{"compound": "rhombohedral Sn2CGe", "space_group": "R3m, no. 160", "system": "uniaxial strain ε = -1% along [1-100]", "method": "PBEsol", "average lateral strain [%]": 0.277}
{"compound": "orthorhombic Cr2Fe2V2Si5", "space_group": "Ibam, no. 72", "method": "PBE", "maximum site-projected spin moment [Bohr magnetons]": 1.150}
{"compound": "orthorhombic Sn2PbSi", "space_group": "Pmm2, no. 25", "system": "under biaxial strain of +1.5% in the (001) plane, other dimensions fixed", "method": "MACE-MPA-0 (machine-learned potential)", "strain energy per atom [meV/atom]": 3.545, "mean in-plane stress σ_∥ (positive = tensile) [GPa]": 1.114}
{"compound": "AlCl3 (aluminum chloride)", "system": "2D slab, biaxially strained in plane by -1%", "method": "PBEsol", "CBM depth below vacuum [eV]": 2.25}
{"compound": "orthorhombic ScMnNi2P2", "space_group": "Pmn21, no. 31", "system": "biaxial ε_∥ = +1%, (001) plane", "method": "PBEsol", "calculated VBM–CBM gap [eV]": 0.00}
{"compound": "trigonal Pt2Al3", "space_group": "P-3m1, no. 164", "system": "biaxial ε_∥ = -0.8%, (0001) plane", "method": "MACE-MPA-0 (machine-learned potential)", "strain energy per atom [meV/atom]": 1.620, "mean in-plane stress σ_∥ (positive = tensile) [GPa]": -2.018}
{"compound": "cubic V4CN3", "space_group": "Pm-3m, no. 221", "method": "TPSS", "density of states N(E) averaged over approximately E_F ± 0.2 eV [states/eV per atom]": 0.774, "G_H [GPa]": 174.9, "Hill Young's modulus E_H [GPa]": 445.4, "stiffness matrix element C11 [GPa]": 629.4, "stiffness matrix element C12 [GPa]": 176.2, "stiffness matrix element C44 [GPa]": 146.9}
{"compound": "ZrSnHf2Si2O12", "space_group": "C2", "method": "LDA", "unit-cell parameter a [Å]": 11.22, "lattice parameter b [Å]": 12.64, "lattice constant c [Å]": 5.904, "ρ [g/cm^3]": 3.778, "average nearest-neighbour interatomic distance [Å]": 1.753, "lattice parameter β (conventional cell) [deg]": 121.2}
{"compound": "rhombohedral GePb4", "space_group": "R-3m, no. 166", "method": "PBEsol", "lowest optical phonon frequency at Γ (imaginary shown as negative) [cm-1]": 13.38}
{"compound": "tetragonal HfSnTe4", "space_group": "I-4, no. 82", "system": "biaxial ε_∥ = +2.4%, (001) plane", "method": "PBE", "m_h* (harmonic average over directions) [mₑ]": 0.547, "strain energy per atom [meV/atom]": 0.676, "mean in-plane stress σ_∥ (positive = tensile) [GPa]": 0.139}
{"compound": "tetragonal ZnCuO2", "space_group": "P4/mmm, no. 123", "method": "PBE", "ρ [g/cm^3]": 6.413, "average nearest-neighbour interatomic distance [Å]": 2.022, "unit-cell parameter a [Å]": 3.802, "lattice constant c [Å]": 2.882, "avg. NN distance at the Zn site (8 neighbors) [Å]": 2.386}
{"compound": "orthorhombic Pt2AgZn", "space_group": "Pmmm, no. 47", "system": "biaxial ε_∥ = -1%, (100) plane", "method": "PBEsol", "remark": "without LO-TO splitting", "highest Γ-point phonon frequency [cm-1]": 208}